Calculated properties

When CoTi (110) [Pm-3m] (16.6 Å thick) is calculated with DFT (PBE) (remark: doubtful: it includes the strain energy of another functional's geometry), the surface energy γ is 1.57 J/m2. We ran DFT-LDA on L12 YIn3 (111) (8.1 Å thick) (remark: doubtful: it includes the strain energy of another functional's geometry) and found that its surface energy γ is 1.01 J/m2. We ran PW91 on the (110) surface of rock-salt SrTe [Fm-3m] (7.1 Å film) (remark: doubtful: it includes the strain energy of another functional's geometry) and found that its surface energy γ is 0.62 J/m2. When the (010) surface of TaNb2CN2 [Immm] (6.6 Å film) is calculated with r²SCAN+rVV10 (remark: doubtful: it includes the strain energy of another functional's geometry), the surface energy γ is 1.77 J/m2. When the (001) surface of bcc Fe [Im-3m] (8.5 Å film) is calculated with DFT (PBE), the surface energy γ is 2.54 J/m2. When Fe (Im-3m) is measured, the mean surface energy is 1.95 J/m². We ran r2SCAN meta-GGA on the (100) surface of PtPdSi [I-4m2] (4.0 Å film) (remark: doubtful: it includes the strain energy of another functional's geometry) and found that its surface energy γ is 1.45 J/m2. We ran DFT (PBEsol) on the (11-20) surface of WC-type NbN [P-6m2] (4.4 Å film) and found that its surface energy γ is 3.24 J/m2. We ran DFT (PBEsol) on ordered Hf0.5Ti0.5Si (100) [Pmn2_1] (7.4 Å thick) and found that its surface energy γ is 2.13 J/m2. When ordered Al0.5Ga0.5As (010) [Cm] (6.0 Å thick) is calculated with DFT-LDA, the surface energy γ is 0.82 J/m2. We ran DFT (PBEsol) on Si3C (11-20) [R3m] (4.9 Å thick) and found that its surface energy γ is 1.18 J/m2. When the (0001) surface of Fe3Sn [P63/mmc] (4.3 Å film) is calculated with DFT (PBEsol), the surface energy γ is 1.62 J/m2. When YNi2Si2 (100) [I4/mmm] (7.9 Å thick) is calculated with DFT (PBE), the surface energy γ is 1.78 J/m2. We ran CHGNet 0.3.0 (machine-learned potential) on the (100) facet of cassiterite (SnO2) (14.5 Å thick) and found that its surface energy γ is 0.94 J/m2. When MgScGe2 (010) [Amm2] (8.1 Å thick) is calculated with PET-OMat-S (machine-learned potential), the surface energy γ is 1.04 J/m2. We ran PET-OMAD-S (machine-learned potential) on BaNCSCl (010) [P2_1/m] (4.6 Å thick) and found that its surface energy γ is 0.19 J/m2. When HfTaO4 (101) [P4/mmm] (5.8 Å thick) is calculated with SevenNet-l3i5 (machine-learned potential), the surface energy γ is 0.80 J/m2. When Mg2ZnO3 (100) [P2_1/m] (5.1 Å thick) is calculated with r2SCAN meta-GGA (remark: doubtful: it includes the strain energy of another functional's geometry), the surface energy γ is 2.63 J/m2. When FePtNi2 (110) [Imma] (8.5 Å thick) is calculated with BLYP (remark: doubtful: it includes the strain energy of another functional's geometry), the surface energy γ is 1.32 J/m2. We ran MACE-MPA-0 (machine-learned potential) on PtNiSi2 (010) [Pmn2_1] (5.4 Å thick) and found that its surface energy γ is 1.64 J/m2. We ran DFT (PBE) on stannite Cu2CdGeSe4 (100) [I-42m] (8.6 Å thick) (remark: doubtful: it includes the strain energy of another functional's geometry) and found that its surface energy γ is 0.69 J/m2. We ran MACE-MPA-0 (machine-learned potential) on the (11-20) surface of InGaNSb [P3m1] (3.9 Å film) and found that its surface energy γ is 0.25 J/m2. We ran rSCAN on HgZnSeTe (11-20) [P3m1] (4.3 Å thick) (remark: doubtful: it includes the strain energy of another functional's geometry) and found that its surface energy γ is 0.17 J/m2. When fluorite CdF2 (111) [Fm-3m] (12.7 Å thick) is calculated with DFT (PBEsol) (remark: doubtful: it includes the strain energy of another functional's geometry), the surface energy γ is 0.44 J/m2. When LaNiBP (100) [P4/nmm] (10.1 Å thick) is calculated with DFT (PBEsol), the surface energy γ is 1.26 J/m2. When SnF2 (111) [Fm-3m] (13.4 Å thick) is calculated with DFT (PBEsol), the surface energy γ is 0.09 J/m2. When the (100) surface of Ga3AsP2 [Cmc21] (17.5 Å film) is calculated with DFT-LDA (remark: doubtful: it includes the strain energy of another functional's geometry), the surface energy γ is 0.87 J/m2. We ran PET-OMat-S (machine-learned potential) on K2Ge2CS (11-20) [P3m1] (7.0 Å thick) and found that its surface energy γ is -0.26 J/m2. When rutile TiO2 (001) [P4_2/mnm] (7.4 Å thick) is calculated with revPBE (remark: doubtful: it includes the strain energy of another functional's geometry), the surface energy γ is 1.34 J/m2. As measured, TiO2 (rutile, P42/mnm) has a mean surface energy of 2.2 J/m² (calorimetry). When Ge2N2O (010) [Cmc2_1] (11.6 Å thick) is calculated with DFT (PBEsol), the surface energy γ is 1.62 J/m2. We ran DFT (PBE) on CoNiSi4 (11-20) [R-3m] (7.5 Å thick) (remark: doubtful: it includes the strain energy of another functional's geometry) and found that its surface energy γ is 1.48 J/m2. We ran revPBE on wurtzite AlAs (10-10) (13.9 Å thick) (remark: doubtful: it includes the strain energy of another functional's geometry) and found that its surface energy γ is 0.58 J/m2. We ran PET-OMat-S (machine-learned potential) on Al3As2Sb (11-20) [P3m1] (6.3 Å thick) and found that its surface energy γ is 0.62 J/m2.